cubic RhRuTa2 (Fm-3m, cubic)
functional: PET-OMat-S (machine-learned potential)
remark: doubtful: the cell is unstable against strain in DFT
elastic stiffness constant C11: 109.1 GPa
elastic stiffness constant C12: 281.6 GPa
elastic stiffness constant C44: 41.58 GPa

tetragonal BaKSb (P4/nmm, tetragonal)
functional: PET-OMat-S (machine-learned potential)
remark: doubtful: the cell is unstable against strain in DFT
elastic stiffness constant C11: 19.71 GPa
elastic stiffness constant C12: 0.96 GPa
elastic stiffness constant C13: 10.01 GPa
elastic stiffness constant C33: 25.94 GPa
elastic stiffness constant C44: -15.60 GPa

tetragonal PdLaGeO (P4/nmm, tetragonal)
functional: MACE-MPA-0 (machine-learned potential)
remark: doubtful: it relaxed to a cell whose proportions differ from the given one's by over 8%
elastic stiffness constant C11: 110.8 GPa
elastic stiffness constant C12: 72.80 GPa
elastic stiffness constant C13: 91.95 GPa
elastic stiffness constant C33: 154.2 GPa
elastic stiffness constant C44: -30.57 GPa

hexagonal ZnRuNb (P63/mmc, hexagonal)
functional: MACE-MPA-0 (machine-learned potential)
remark: doubtful: the cell is unstable against strain in DFT
elastic stiffness constant C11: 230.1 GPa
elastic stiffness constant C12: 242.2 GPa
elastic stiffness constant C13: 109.3 GPa
elastic stiffness constant C33: 370.5 GPa
elastic stiffness constant C44: 11.75 GPa

rhombohedral Pt2Ti2GeC (R3m, rhombohedral)
functional: LDA
remark: doubtful: the cell is unstable against strain in DFT
elastic stiffness constant C11: 258.1 GPa
elastic stiffness constant C12: 158.7 GPa
elastic stiffness constant C13: 139.7 GPa
elastic stiffness constant C33: 286.3 GPa
elastic stiffness constant C44: 3.63 GPa

trigonal MnTe2 (P-3m1, trigonal)
functional: LDA
elastic stiffness constant C11: 84.19 GPa
elastic stiffness constant C12: 24.17 GPa
elastic stiffness constant C13: 32.79 GPa
elastic stiffness constant C33: 55.31 GPa
elastic stiffness constant C44: 17.66 GPa
isotropic Poisson ratio (VRH): 0.309

tetragonal Ga2LiCsS4 (I-4, tetragonal)
functional: PBEsol
remark: doubtful: the cell is unstable against strain in DFT
elastic stiffness constant C11: 56.18 GPa
elastic stiffness constant C12: 25.60 GPa
elastic stiffness constant C13: 25.49 GPa
elastic stiffness constant C33: 35.33 GPa
elastic stiffness constant C44: -116.7 GPa

tetragonal PbCd2S2Te (I-4m2, tetragonal)
functional: PBEsol
remark: doubtful: the cell is unstable against strain in DFT
elastic stiffness constant C11: 61.64 GPa
elastic stiffness constant C12: 32.79 GPa
elastic stiffness constant C13: 41.53 GPa
elastic stiffness constant C33: 55.92 GPa
elastic stiffness constant C44: -211.9 GPa